Calculated properties

ZrTiCo2P2 (P-4m2) was studied in BLYP (remark: without LO-TO splitting), where its ω_max(Γ) equals 348 1/cm.

Within rigid-ion Morse (force field), Mg2SiO4 (P-3m1) is found to have an energy difference ΔE with respect to the Pnma phase of 65.60 meV atom⁻¹.

TaNbP2 (P-6m2) was studied in PBE, where its volume equals 16.2 A^3/atom.

Within r²SCAN, PbCaHf2O6 (P4/mmm) is found to have a calculated smallest direct gap of 3.988 eV.

TiNbC2 (P4/mmm) was studied in PBE, where its density of states N(E) averaged over approximately E_F ± 0.2 eV equals 0.326 states/eV per atom, its ⟨v_F⟩ equals 6.178 10⁵ m/s, its Hill shear modulus equals 207.7 GPa, its VRH-averaged elastic modulus E equals 499.1 GPa, its c11 equals 542.7 GPa and its c12 equals 176.0 GPa.

Within r²SCAN, LiCo2O4 (Imma) (remark: not the ground state) is found to have a density of states N(E) averaged over approximately E_F ± 0.4 eV of 0.275 states/eV per atom, an electron spin polarization in an energy window around E_F of -52.80 % and a max. atomic spin moment m_s of 2.773 Bohr magnetons.

Within PET-OMat-S (machine-learned potential), Sc5In2N7 (I4/mmm) (-2.25% biaxial strain in the (001) plane) is found to have an elastic strain energy of 15.06 meV atom⁻¹ and a direction-averaged in-plane stress σ_ip (positive for tension) of -9.504 GPa.

Within GFN1-xTB (tight binding), Mo4S3Se4Te (P3m1) (remark: doubtful: it relaxed to a cell whose proportions differ from the given one's by over 8%) is found to have a volume of 19.2 A^3/atom.